{"compound": "bare W(110) surface relative to amorphous HfO2 with 6.7 OH nm⁻²", "system": "initial uptake of MoO2Cl2 after the inhibitor 3-hexyne (100 Pa; a layer with a one-molecule gap in each cell wherever it stays), partial pressure of the precursor: 10 Pa", "method": "transition-state theory on optB88-vdW//r²SCAN+rVV10 (no better than guessing on published processes)", "remark": "r2SCAN+rVV10 missed its lab check on sticking probabilities; first steps on ideal surfaces, not a film's selectivity; one patch of a glass that a learned potential made; this approach missed its lab check on selectivity; uptake on W(110) may be too high", "log10 of the relative uptake rate on W(110) versus HfO2 at 250 °C": 0.0, "log10 of the relative uptake rate on W(110) versus HfO2 at 400 °C": 0.0, "log10 of the relative uptake rate on W(110) versus HfO2 at 550 °C": 0.1}